PrGaTeO6 (space group P-31c) by hybrid DFT (HSE06) (remark: 4f levels left out) -> calculated smallest valence-to-conduction band separation at the same k-point 5.28 eV, calculated band gap including spin-orbit coupling 5.24 eV, calculated direct gap E_g,dir with spin-orbit coupling included 5.26 eV
CsYIn2Cl6 (space group R3) by hybrid DFT (HSE06) -> calculated smallest valence-to-conduction band separation at the same k-point 4.45 eV, calculated band gap including spin-orbit coupling 4.20 eV